r²SCAN gives O interstitial (O_i) near the interface, m-ZrO2(001) on a-SiO2 (2.4 Å into the monoclinic ZrO2 from interface 1, bonded to 1 O at charge +2, bonded to 1 Si + 1 Zr at charge -2) (remark: one site in one model; shallow levels aren't counted; includes a wider rearrangement of the stack; the defect moves or rebonds away from this site; its depth differs with its charge) an equilibrium defect charge state for EF at the monoclinic ZrO2 VBM of 2 e and a stable charge state for a Fermi level at the conduction band bottom of monoclinic ZrO2 of -2 e.